Compound; Method; Unrelaxed work of separation [J/m²]; Spacing [Å]; Work function of the contact [eV]; Change of vacuum level on adding the sheet [eV]
monolayer MoSi2N4 on Al(110); r2SCAN+rVV10; 0.278; 3.464; 4.044; -0.316